Calculated properties

When Mn2SnTe4 in Cmmm, #65 is calculated with DFT-r2SCAN (remark: not the ground state), the volume is 28.4 Å³ per atom.

When Ti2PdN in R-3m, #166 is calculated with DFT-PBEsol, the volume is 12.4 Å³ per atom.

We ran r2SCAN+SOC on Ag3Zn in I4/mmm, #139 and found that its volume is 16.4 Å³ per atom.

We ran DFT-HSE06 on NbVB8 in C2/m and found that its volume is 8.4 Å³ per atom.